Computed values

At the r²SCAN+rVV10 level, rubidium mercury selenide (Rb₂Hg₃Se₄) (space group Ibam) shows a net magnetic moment μ of 0.00 μB/atom.
At the r2SCAN level, NdAu2Al2 (space group P4/nmm) shows an enthalpy of formation of -0.82 eV atom⁻¹.
At the HSE06 level, Pb₇Ni₈GeI₈O₄₈ (space group P1) shows a V/N of 13.6 Å3/atom.
At the HSE06 level, BaGa(BO3)F2 (space group P63/m) shows a calculated VBM–CBM gap of 7.17 eV.